Calculated properties

formula; space group; functional; result
cubic NaCuTe; P2₁3; r²SCAN+rVV10; calculated E_g^dir 1.61 eV
monoclinic Cd₆Si₂As₅I₅; C2; HSE06; "calculated E_g^dir 1.83 eV; calculated E_g (with SOC) 1.68 eV"